Crystal, System, Functional, Remark, Initial-state In 1s binding-energy shift (relative to its element's mean in the defect-free film) [eV], Initial-state In 1s binding-energy shift (relative to the same atom without the defect) [eV]
amorphous 1:2:1 indium-gallium-zinc oxide, "In atom (bonded to 4 O and 1 H; to 5 O without the defect; 2.00 Å from the defect) at an O vacancy holding one H (charge -1; as H on metal; the missing O was bonded to 1 In, 1 Ga and 1 Zn; nearest metals Ga at 1.6 Å, Zn at 1.7 Å, In at 2.5 Å, Zn at 3.2 Å and Ga at 3.2 Å)", r2SCAN, "not checked against measurements; a learned potential made the glass; metals trap two of the electrons, and in HSE06 such forms are almost never as stable as charge +1; without the cell's charged background, about 0.2 eV higher per unit of positive charge; with the core hole its sign may differ", 0.25, 0.05
amorphous In-Ga-Zn oxide (In:Ga:Zn = 2:1:2), "In atom (bonded to 6 O; 3.96 Å from the defect) at two interstitial H from a split H2 (charge 0; as one H on metal and a hydroxyl; the metals nearest to either H are Zn at 1.6 Å, In at 2.7 Å, In at 2.8 Å, Zn at 2.8 Å and In at 3.1 Å)", r2SCAN, not checked against measurements; a learned potential made the glass; with the core hole its sign may differ, 0.22, -0.07
amorphous InZnO_x (In/Zn = 1/2), "In atom (bonded to 5 O; to 6 O without the defect; 3.57 Å from the defect) at interstitial H (charge -1; as H on metal; nearest metals Zn at 1.6 Å, Zn at 1.7 Å, Zn at 3.2 Å, Zn at 3.2 Å and Zn at 3.2 Å)", r2SCAN, "not checked against measurements; a learned potential made the glass; usually not the lowest form at this charge; without the cell's charged background, about 0.2 eV higher per unit of positive charge; with the core hole its sign may differ", -0.17, -0.17
amorphous 2:1:3 indium-gallium-zinc oxide, "In atom (neighbours O at 2.07, 2.14, 2.17 and 2.23 Å; H at 1.97 Å; nearest metal Zn at 3.22 Å; 1.97 Å from the defect) at an O vacancy holding one H (charge +1; as H on metal; the missing O was bonded to 2 In and 1 Ga; nearest metals In at 2.1 Å, In at 2.3 Å, Ga at 2.7 Å, Zn at 3.0 Å and Ga at 3.2 Å)", r2SCAN, "not checked against measurements; a learned potential made the glass; includes a lasting rearrangement of the glass; without the cell's charged background, about 0.2 eV higher per unit of positive charge; with the core hole its sign may differ", 0.72, 0.61
amorphous In-Ga-Zn oxide (In:Ga:Zn = 3:1:2), "In atom (bonded to 5 O; to 6 O without the defect; 2.55 Å from the defect) at an O vacancy holding two H (charge +2; as one H on metal and a hydroxyl; the missing O was bonded to 4 In; nearest metals In at 2.1 Å, In at 2.3 Å, In at 2.3 Å, In at 2.6 Å and Ga at 3.5 Å)", r2SCAN, "not checked against measurements; a learned potential made the glass; without the cell's charged background, about 0.2 eV higher per unit of positive charge; with the core hole its sign may differ", 0.26, 0.25
amorphous In-Ga-Zn oxide (In:Ga:Zn = 3:1:1), "In atom (bonded to 6 O; 3.73 Å from the defect) at an O vacancy holding two H (charge 0; as two H on metals; the missing O was bonded to 1 In and 2 Ga; nearest metals Ga at 2.0 Å, Ga at 2.2 Å, In at 2.7 Å, In at 3.4 Å and In at 3.6 Å)", r2SCAN, not checked against measurements; a learned potential made the glass; with the core hole its sign may differ, -0.22, -0.14
amorphous InZnO_x (In/Zn = 5/1), "In atom (bonded to 6 O; 3.77 Å from the defect) (the lower in shift of 2 such) at an O vacancy holding two H (charge 0; as two H on metals; the missing O was bonded to 2 In and 1 Zn; nearest metals Zn at 2.0 Å, In at 2.2 Å, In at 2.5 Å, Zn at 2.7 Å and In at 3.5 Å)", r2SCAN, not checked against measurements; a learned potential made the glass; includes a lasting rearrangement of the glass; with the core hole its sign may differ, -0.24, -0.06
amorphous InGaZnO4, "In atom (bonded to 6 O; 3.71 Å from the defect) at an O vacancy with one H 2.3 Å away (charge +1; as H on metal; the missing O was bonded to 1 In, 1 Ga and 2 Zn; the metals nearest to the vacant site are Ga at 2.0 Å, Zn at 2.2 Å, Zn at 2.4 Å, In at 3.0 Å and Ga at 3.1 Å)", r2SCAN, "not checked against measurements; a learned potential made the glass; without the cell's charged background, about 0.2 eV higher per unit of positive charge; with the core hole its sign may differ", -0.33, -0.03
amorphous InZnO_x (In/Zn = 2/1), "In atom (bonded to 4 O; 2.80 Å from the defect) at interstitial H (charge +1; as a hydroxyl; nearest metals Zn at 2.4 Å, In at 2.6 Å, In at 2.8 Å, In at 2.8 Å and In at 3.4 Å)", r2SCAN, "not checked against measurements; a learned potential made the glass; includes a lasting rearrangement of the glass; without the cell's charged background, about 0.2 eV higher per unit of positive charge; with the core hole its sign may differ", 0.39, 0.05
amorphous InGaO_x (In/Ga = 2/1), "In atom (bonded to 5 O and 1 H; to 6 O without the defect; 2.33 Å from the defect) at an O vacancy holding one H (charge +1; as H on metal; the missing O was bonded to 4 In; nearest metals In at 2.0 Å, In at 2.3 Å, In at 2.4 Å, In at 2.5 Å and In at 3.3 Å)", r2SCAN, "not checked against measurements; a learned potential made the glass; includes a lasting rearrangement of the glass; without the cell's charged background, about 0.2 eV higher per unit of positive charge; with the core hole its sign may differ", 0.00, 0.51
amorphous 10:1:1 indium-gallium-zinc oxide, "In atom (bonded to 5 O; to 6 O without the defect; 3.87 Å from the defect) at interstitial H (charge -1; as H on metal; nearest metals In at 1.7 Å, Zn at 2.2 Å, Ga at 3.0 Å, In at 3.1 Å and In at 3.5 Å)", r2SCAN, "not checked against measurements; a learned potential made the glass; usually not the lowest form at this charge; includes a lasting rearrangement of the glass; without the cell's charged background, about 0.2 eV higher per unit of positive charge; with the core hole its sign may differ", 0.06, -0.15
amorphous In2O3, "In atom (bonded to 5 O; to 6 O without the defect; 2.62 Å from the defect) at an O vacancy holding two H (charge +2; as one H on metal and a hydroxyl; the missing O was bonded to 4 In; nearest metals In at 2.0 Å, In at 2.3 Å, In at 2.4 Å, In at 2.9 Å and In at 4.0 Å)", r2SCAN, "not checked against measurements; a learned potential made the glass; without the cell's charged background, about 0.2 eV higher per unit of positive charge; with the core hole its sign may differ", 0.34, 0.37
amorphous 1:4:1 indium-gallium-zinc oxide, "In atom (neighbours O at 2.07, 2.16, 2.18, 2.21 and 2.32 Å; H at 1.85 Å; nearest metal Ga at 3.02 Å; 1.85 Å from the defect) at interstitial H (charge -1; as H on metal; nearest metals In at 1.9 Å, Ga at 1.9 Å, Zn at 2.6 Å, Ga at 2.8 Å and Zn at 3.1 Å)", r2SCAN, "not checked against measurements; a learned potential made the glass; usually not the lowest form at this charge; includes a lasting rearrangement of the glass; without the cell's charged background, about 0.2 eV higher per unit of positive charge; with the core hole its sign may differ", 0.20, -0.10
amorphous InGaO_x (In/Ga = 1/1), "In atom (bonded to 5 O; 3.60 Å from the defect) at interstitial H (charge -1; as H on metal; nearest metals In at 1.8 Å, In at 2.1 Å, Ga at 2.7 Å, In at 3.2 Å and Ga at 3.4 Å)", r2SCAN, "not checked against measurements; a learned potential made the glass; usually not the lowest form at this charge; includes a lasting rearrangement of the glass; without the cell's charged background, about 0.2 eV higher per unit of positive charge; with the core hole its sign may differ", 0.38, 0.39
amorphous 4:1:1 indium-gallium-zinc oxide, "In atom (bonded to 5 O; to 4 O without the defect; 3.72 Å from the defect) at an O vacancy (charge +2; the missing O was bonded to 2 In and 1 Ga; nearest metals In at 2.0 Å, Ga at 2.1 Å, In at 2.7 Å, Zn at 3.1 Å and Ga at 3.1 Å)", r2SCAN, "not checked against measurements; a learned potential made the glass; without the cell's charged background, about 0.2 eV higher per unit of positive charge; with the core hole its sign may differ", 0.17, -0.29
amorphous InGaO_x (In/Ga = 1/5), "In atom (bonded to 6 O and 1 H; to 6 O without the defect; 1.94 Å from the defect) at interstitial H (charge -1; as H on metal; nearest metals Ga at 1.9 Å, In at 1.9 Å, Ga at 3.0 Å, Ga at 3.2 Å and Ga at 3.5 Å)", r2SCAN, "not checked against measurements; a learned potential made the glass; usually not the lowest form at this charge; without the cell's charged background, about 0.2 eV higher per unit of positive charge; with the core hole its sign may differ", 0.21, 0.40
amorphous 2:3:1 indium-gallium-zinc oxide, "In atom (bonded to 5 O; to 6 O without the defect; 3.02 Å from the defect) at interstitial H (charge -1; as a hydroxyl; nearest metals Zn at 2.3 Å, Zn at 2.4 Å, In at 2.6 Å, Ga at 2.6 Å and Ga at 2.7 Å)", r2SCAN, "not checked against measurements; a learned potential made the glass; metals trap two of the electrons, and in HSE06 such forms are almost never as stable as charge +1; includes a lasting rearrangement of the glass; without the cell's charged background, about 0.2 eV higher per unit of positive charge; with the core hole its sign may differ", -0.29, -0.03
amorphous In-Ga-Zn oxide (In:Ga:Zn = 3:2:1), "In atom (bonded to 6 O; 3.84 Å from the defect) at an O vacancy (charge +2; the missing O was bonded to 1 In and 2 Ga; nearest metals In at 2.2 Å, Ga at 2.4 Å, Ga at 3.2 Å, In at 3.7 Å and Ga at 3.8 Å)", r2SCAN, "not checked against measurements; a learned potential made the glass; without the cell's charged background, about 0.2 eV higher per unit of positive charge; with the core hole its sign may differ", 0.50, 0.32
amorphous In-Ga oxide (In:Ga = 1:2), "In atom (with a share of the trapped electrons; neighbours O at 2.12, 2.14, 2.20 and 2.27 Å; nearest metal In at 2.78 Å; 6.19 Å from the defect) at interstitial H (charge -1; as a hydroxyl; nearest metals Ga at 2.3 Å, Ga at 2.5 Å, Ga at 2.5 Å, Ga at 2.6 Å and In at 3.0 Å)", r2SCAN, "not checked against measurements; a learned potential made the glass; metals trap two of the electrons, and in HSE06 such forms are almost never as stable as charge +1; includes a lasting rearrangement of the glass; without the cell's charged background, about 0.2 eV higher per unit of positive charge; with the core hole its sign may differ", -0.01, -0.23
amorphous InZnO_x (In/Zn = 1/5), "In atom (bonded to 5 O; to 4 O without the defect; 3.64 Å from the defect) at an O vacancy holding two H (charge +2; as one H on metal and a hydroxyl; the missing O was bonded to 2 In and 2 Zn; nearest metals Zn at 1.8 Å, In at 2.4 Å, In at 2.4 Å, Zn at 2.8 Å and Zn at 3.6 Å)", r2SCAN, "not checked against measurements; a learned potential made the glass; without the cell's charged background, about 0.2 eV higher per unit of positive charge; with the core hole its sign may differ", 0.56, 0.06
amorphous In-Ga oxide (In:Ga = 3:1), "In atom (bonded to 5 O and 1 H; to 5 O without the defect; 2.32 Å from the defect) at an O vacancy holding one H (charge -1; as H on metal; the missing O was bonded to 4 In; nearest metals In at 1.7 Å, In at 2.3 Å, In at 2.4 Å, In at 2.7 Å and In at 3.2 Å)", r2SCAN, "not checked against measurements; a learned potential made the glass; it may ionize in a larger cell; metals trap two of the electrons, and in HSE06 such forms are almost never as stable as charge +1; without the cell's charged background, about 0.2 eV higher per unit of positive charge; with the core hole its sign may differ", -0.19, 0.07